crystal	symmetry	observed	theory	result
Ba2TiPoO6	Fm-3m	-	r²SCAN, averaged at 300 K	average hole effective mass 0.43 mₑ
Sr3AsCl3	Pm-3m	-	HSE	volume per atom 32.4 Å^3/atom
SrZnIn	P63/mmc	-	r²SCAN	bandwidth of hyperbolic dispersion 0.00 eV; CIELAB chroma 24; L* 80; redness (a*) 2; b* color value (+ yellow, − blue) 24; lowest plasma energy Ep over electric-field directions 3.97 eV
hexagonal boron nitride	-	band gap 6.0 eV (hexagonal (α-BN), approximate)	DD-r²SCANH	theoretical band-gap energy 6.69 eV
NbSe2Cl2	P-1	-	r²SCAN+rVV10	E_form -1.17 eV atom⁻¹
Ba2PtTe	Fm-3m	-	r²SCAN	theoretical band-gap energy 1.39 eV
Ca3Ga4MoO12	Ia-3	-	DFT-LDA	magnetization M 0.00 μB/atom
CsRb2	P-3m1	-	r²SCAN	density ρ 1.63 g cm⁻³; atomization energy per atom 0.73 eV atom⁻¹